Compound, Case, Theory, Remark, Result
dissociation step CH₂NH(a) → CH₂(a) + NH(a) on the Si-terminated (10-11) slab of hexagonal MoSi₂, -, optB88-vdW//rev-vdW-DF2, the same calculation in rev-vdW-DF2 missed its lab check, "forward activation barrier from the adsorbed reactant 1.34 eV; apparent activation barrier, referenced to the gas-phase reactant -0.77 eV"
"SiO* + * → O* + Si* on Ru(0001), with * a surface site", -, RPBE//rev-vdW-DF2, -, "forward activation barrier from the adsorbed reactant 0.70 eV; apparent activation barrier, referenced to the gas-phase reactant -1.44 eV"
decomposition AlI₄* → AlI₃* + I* over Al-terminated γ-TiAl(110), -, optB88-vdW//rev-vdW-DF2, the same calculation in rev-vdW-DF2 missed its lab check; a reactant or product has no intact minimum, forward activation barrier from the adsorbed reactant 0.01 eV
decomposition of chemisorbed or physisorbed HCO to surface-bound CH and O on Ni/Si-terminated NiSi(111), -, r2SCAN+rVV10//rev-vdW-DF2, the same calculation in rev-vdW-DF2 missed its lab check, forward activation barrier from the adsorbed reactant 0.57 eV
CH₂CCH* dissociation to CH₂CC* + H* at the (211) surface of iridium, -, rev-vdW-DF2, this method missed its lab check, forward activation barrier from the adsorbed reactant 0.47 eV
reaction Co(CO)3(NO)* → Co(CO)3* + NO* on Si-terminated CoSi2(111) precovered with 3.6 CO per nm², 1.12 nm² cell, RPBE//rev-vdW-DF2, "the path may rise further; only an estimate, as no saddle converged; the reactant is unbound in this method, so this means little", forward activation barrier from the adsorbed reactant 1.44 eV
the reaction CHNC* → CH* + CN* on Co/Si-terminated CoSi(100), -, optB88-vdW//rev-vdW-DF2, the same calculation in rev-vdW-DF2 missed its lab check, forward activation barrier from the adsorbed reactant 0.90 eV
reaction NbCp(CO)4* → Nb(cyclo[CCHCHCHCH])(CO)4* + H* on Si-terminated NbSi2(10-12) precovered with 15.6 Nb per nm², 2.05 nm² cell, rev-vdW-DF2, "this method missed its lab check on clean surfaces' barriers; the surface itself rearranges; it may split as it lands; the barrier may be too high, as the path starts above the reactants' lowest state", forward activation barrier from the adsorbed reactant 2.07 eV
reaction cyclo[CH2CHCHCHCHCH]* → C6H6* + H* on Mo/N-terminated β-Mo2N(001), -, optB88-vdW//rev-vdW-DF2, the same calculation in rev-vdW-DF2 missed its lab check, forward activation barrier from the adsorbed reactant 0.27 eV
fluorine loss from adsorbed SiF₃ (SiF₃* → SiF₂* + F*) on the Si/Ti-terminated C54-TiSi₂(131) slab with bulk axes a < b < c, -, RPBE//rev-vdW-DF2, -, forward activation barrier from the adsorbed reactant 0.10 eV
dissociation of adsorbed RhF into adsorbed Rh and F on Rh(111), -, rev-vdW-DF2, this method missed its lab check, forward activation barrier from the adsorbed reactant 0.75 eV
decomposition of chemisorbed or physisorbed OSiO to surface-bound SiO and O on Al/Ni-terminated NiAl(110), -, r2SCAN+rVV10//rev-vdW-DF2, the same calculation in rev-vdW-DF2 missed its lab check, forward activation barrier from the adsorbed reactant 0.99 eV
the reaction Al(N(CH3)2)F* → Al(N(CH3)2)* + F* on Al/Ir-terminated IrAl(110), -, RPBE//rev-vdW-DF2, -, forward activation barrier from the adsorbed reactant 0.99 eV
"I transfer from adsorbed cyclo[CH(SiI₂)CHCHCHCH] to the Si-terminated RhSi(011) surface (MnP type, indexed with b < a < c) to form adsorbed cyclo[CH(SiI)CHCHCHCH]", -, rev-vdW-DF2, this method missed its lab check, forward activation barrier from the adsorbed reactant 0.22 eV
NHN* dissociation to NH* + N* at the (111) surface of copper, -, r2SCAN+rVV10//rev-vdW-DF2, the same calculation in rev-vdW-DF2 missed its lab check, forward activation barrier from the adsorbed reactant 1.05 eV
CH₃CH₂CH₂C* dissociation to CH₃CH₂CHC* + H* at the (110) surface of molybdenum, -, RPBE//rev-vdW-DF2, -, forward activation barrier from the adsorbed reactant 0.48 eV